Simulation summary

single-layer GaSe/MoSi2 (110)
functional: r²SCAN+rVV10
unrelaxed work of separation W_sep: 0.563 J m-2
interface distance d: 2.94 Å
contact work function: 4.18 eV
change in vacuum level upon adsorption of the 2D material: -0.239 eV

single-layer MoSe2/RuAl (110)
functional: r²SCAN+rVV10
unrelaxed work of separation W_sep: 1.35 J m-2
interface distance d: 2.53 Å
contact work function: 4.89 eV
change in vacuum level upon adsorption of the 2D material: -0.319 eV